First-principles data

We ran LDA on a neutral Hg-on-Te antisite defect (next to 3 Cd and 1 Hg) in rhombohedral ZnHg2CdTe4 (R3m, rhombohedral) (32-atom host supercell, chemical potentials taken from the elemental phases) (remark: doubtful: it includes the strain energy of another functional's geometry) and found that its formation energy E_f is 2.8 eV.
When a neutral Cd-on-As antisite defect (8-fold site) in orthorhombic Cd2Mg2CsAs3 (Pmmm, orthorhombic) (32-atom host supercell, chemical potentials taken from the elemental phases) is calculated with r2SCAN, the formation energy E_f is 2.7 eV.
When a neutral Cu-on-Ca antisite defect (15-fold site) in triclinic Ga3Cu8Ca3 (P-1, triclinic) (28-atom host supercell, chemical potentials taken from the elemental phases) is calculated with MS-PBEl (remark: doubtful: it includes the strain energy of another functional's geometry), the formation energy E_f is 1.3 eV.
When a neutral vacancy on the Cu sublattice (next to 9 Cu and 3 Ge) in rhombohedral Cu5Ge (R32, rhombohedral) (Cu-rich limit, 24-atom supercell) is calculated with r2SCAN (remark: doubtful), the formation energy E_f is 0.5 eV.
When a neutral vacancy on the Br sublattice (site 1 of 2) in monoclinic HgCu2Br3I (Cm, monoclinic) (35-atom host supercell, chemical potentials taken from the elemental phases) is calculated with PET-OMat-S (machine-learned potential), the formation energy E_f is 1.3 eV.
We ran r2SCAN on a neutral vacancy on the Ti sublattice (next to 2 In and 10 Ti) in hexagonal InTi5 (P-62m, hexagonal) (In-rich limit, 36-atom supercell) and found that its formation energy E_f is 1.9 eV.
When a neutral Si vacancy in Pd8Si2P (P-1) (33-atom cell, from the pure elements) is calculated with PET-OMat-S (machine-learned potential), the formation energy E_f is 2.5 eV.
We ran PBEsol on a neutral Pd vacancy (site 4 of 7) in Pt3Pd13 (Amm2) (32-atom cell, Pd-rich) and found that its formation energy E_f is 1.4 eV.
When a neutral vacancy on the Ge sublattice in tetragonal CrGeO4 (I41md, tetragonal) (36-atom host supercell, chemical potentials taken from the elemental phases) is calculated with PBEsol, the formation energy E_f is 6.0 eV.
When a neutral vacancy on the Se sublattice (next to 2 Cd and 2 Zn) in orthorhombic ZnCd3Se2Te2 (Amm2, orthorhombic) (32-atom host supercell, chemical potentials taken from the elemental phases) is calculated with LDA (remark: doubtful: it includes the strain energy of another functional's geometry), the formation energy E_f is 3.1 eV.
We ran SCAN+rVV10 on a neutral In vacancy in Pd9AuIn2 (P4/mmm) (24-atom cell, from the pure elements) (remark: doubtful: it includes the strain energy of another functional's geometry) and found that its formation energy E_f is 3.7 eV.
When a neutral Zn-on-Zr antisite defect (next to 1 Hf, 12 Zn and 3 Zr) in monoclinic Zn8NbZr2Hf (Cm, monoclinic) (36-atom host supercell, chemical potentials taken from the elemental phases) is calculated with r2SCAN+SOC (remark: doubtful: it includes the strain energy of another functional's geometry), the formation energy E_f is 0.5 eV.